First-principles data

ZnS (zinc(II) sulfide) (space group Pbam), partner: Ag(001)
functional: DFT-r2SCAN
work of adhesion to Ag(001) by r2SCAN: 0.47 J/m²
wetting ratio with Ag(001) by r2SCAN: 0.23
energy of the interface with Ag(001) by r2SCAN: 0.95 J/m²